Q: What does LAK ΔSCF on r2SCAN geometries give for an O atom (neighbours In at 2.05 Å (which has 4 O), In at 2.15 Å (5 O), In at 2.25 Å (5 O), In at 2.38 Å (6 O); 2.63 Å from the defect) at an O vacancy (charge +2; the missing O was bonded to 2 In and 2 Zn; nearest metals Zn at 2.3 Å, In at 2.4 Å, In at 2.4 Å, Zn at 2.7 Å and In at 3.8 Å) in indium zinc oxide (amorphous, 5 In per 1 Zn) (remark: not checked against measurements; a learned potential made the glass; without the cell's charged background, about 0.2 eV higher per unit of positive charge)?
A: The core-level O 1s binding-energy shift (relative to its element's mean in the defect-free film) is 0.69 eV.

Q: What does PBEsol ΔSCF on HSE06 geometries give for an O atom (bonded to 1 H at 1.00 Å, 1 C at 1.49 Å and 1 Si at 1.90 Å; bonded to the added H; 0.6 Å into the amorphous SiO2 from the interface) at an O vacancy with added H (charge +1; 0.7 Å into the amorphous SiO2 from the interface) in a stack of SiO2 on 4H-SiC(11-20) (remark: atoms' shifts narrowly missed their lab check; one small model of the interface; the passivant doesn't stay bonded at the defect)?
A: The core-level O 1s binding-energy shift (relative to the mean line inside the amorphous SiO2 without the defect) is 2.02 eV, the initial-state part of the O 1s shift (relative to the mean line inside the amorphous SiO2 without the defect) is 3.17 eV and the final-state (screening) part of the O 1s shift (relative to the mean line inside the amorphous SiO2 without the defect) is -1.15 eV.

Task: estimate the LAK ΔSCF on r2SCAN geometries result for an O atom (bonded to 1 Si at 1.69 Å and 3 Hf at 2.28 to 2.50 Å; bonded to the added Si; 4.2 Å into the monoclinic HfO2(010) from the electrode's outer plane) at Si on Hf's site (3.6 Å into the monoclinic HfO2(010) from the electrode's outer plane) in a stack of metal-insulator-metal stack of monoclinic (010) HfO2 with (001) TiN electrodes and an additional oxygen dose of 3.7 × 10¹⁴ atoms/cm² (remark: atoms' shifts narrowly missed their lab check; one small model of the interface; includes a wider rearrangement of the stack; the shift's zero is unsure by a few tenths of an eV).
Answer: core-level O 1s binding-energy shift (relative to the mean line 3 to 5.5 Å from the metal in the monoclinic HfO2(010) without the defect) 0.94 eV

Task: estimate the LAK ΔSCF on r2SCAN geometries result for an O atom (of a hydroxyl; neighbours Zn at 2.02 Å (which has 4 O), Zn at 2.08 Å (4 O), In at 2.46 Å (5 O); H at 0.989 Å; 0.99 Å from the defect) at interstitial H (charge +1; as a hydroxyl; nearest metals Zn at 2.2 Å, Zn at 2.4 Å, Ga at 2.4 Å, In at 2.7 Å and Zn at 2.8 Å) in amorphous indium gallium zinc oxide with an atomic ratio of In:Ga:Zn = 1:3:6 (remark: a learned potential made the glass; without the cell's charged background, about 0.2 eV higher per unit of positive charge).
Answer: core-level O 1s binding-energy shift (relative to its element's mean in the defect-free film) 1.50 eV

Q: What does r2SCAN ΔSCF on HSE06 geometries give for an O atom (bonded to 2 Si at 1.59 to 1.64 Å with an angle of 124°; 2.7 Å from the defect's centre; 2.2 Å into the amorphous SiO2 from the interface) at an O vacancy with added 2 F (charge 0; 0.5 Å into the amorphous HfO2 from the interface) in a stack of amorphous HfO2 film on amorphous SiO2 (remark: atoms' shifts narrowly missed their lab check; one small model of the interface; includes a wider rearrangement of the stack; includes this model's interface dipole)?
A: The core-level O 1s binding-energy shift (relative to the mean line inside the amorphous HfO2 without the defect) is 2.18 eV.

Q: What does HSE06 ΔSCF on r2SCAN geometries give for an O atom (of a hydroxyl; neighbours Zn at 2.03 Å (which has 4 O), Zn at 2.13 Å (5 O), In at 2.19 Å (5 O); H at 1.011 Å; 1.01 Å from the defect) at interstitial H (charge -1; as a hydroxyl; nearest metals Zn at 2.5 Å, Zn at 2.6 Å, Zn at 2.6 Å, Zn at 2.7 Å and In at 2.7 Å) in indium zinc oxide (amorphous, 1 In per 5 Zn) (remark: a learned potential made the glass; it may ionize in a larger cell; metals trap two of the electrons, and in HSE06 such forms are almost never as stable as charge +1; includes a lasting rearrangement of the glass; without the cell's charged background, about 0.2 eV higher per unit of positive charge)?
A: The core-level O 1s binding-energy shift (relative to its element's mean in the defect-free film) is 1.43 eV.

Q: What does HSE06 ΔSCF on r2SCAN geometries give for an O atom (of a hydroxyl; neighbours Zn at 2.04 Å (which has 5 O), Ga at 2.10 Å (5 O), Zn at 2.15 Å (5 O); H at 0.973 Å; 0.97 Å from the defect) at interstitial H (charge -1; as a hydroxyl; nearest metals Zn at 2.5 Å, Ga at 2.5 Å, Zn at 2.6 Å, Ga at 2.7 Å and Zn at 2.8 Å) in amorphous indium gallium zinc oxide with an atomic ratio of In:Ga:Zn = 1:1:2 (remark: a learned potential made the glass; metals trap two of the electrons, and in HSE06 such forms are almost never as stable as charge +1; includes a lasting rearrangement of the glass; without the cell's charged background, about 0.2 eV higher per unit of positive charge)?
A: The core-level O 1s binding-energy shift (relative to its element's mean in the defect-free film) is 0.59 eV.

Q: What does LAK ΔSCF on r2SCAN geometries give for an O atom (of a hydroxyl; neighbours Zn at 2.01 Å (which has 4 O), In at 2.21 Å (5 O), Zn at 2.23 Å (4 O); H at 0.971 Å; 0.97 Å from the defect) at interstitial H (charge +1; as a hydroxyl; nearest metals Zn at 2.4 Å, In at 2.5 Å, Zn at 2.6 Å, Ga at 2.8 Å and Zn at 3.5 Å) in amorphous In-Ga-Zn oxide (In:Ga:Zn = 1:3:2) (remark: a learned potential made the glass; without the cell's charged background, about 0.2 eV higher per unit of positive charge)?
A: The core-level O 1s binding-energy shift (relative to its element's mean in the defect-free film) is 1.59 eV.